Calculated properties

HISS gives interstitial chlorine in amorphous indium zinc oxide (In:Zn = 1:2) (E_F = E_CBM, μ = ½E(Cl₂)) (remark: a learned potential made the glass; not checked against measurements) a standard deviation of the formation energy over sites, charge state -1 of 0.34 eV.
HSE06 (relaxed in HSE06) predicts that H interstitial in 3:1:2 (In:Si:Zn) amorphous In-Si-Zn oxide (E_F = E_CBM, μ = ½E(H₂)) (remark: a learned potential made the glass; not checked against measurements; some of its traps are shallow in r2SCAN, and may ionise in a larger cell) has a standard deviation of the formation energy over sites, charge state -1 of 0.45 eV.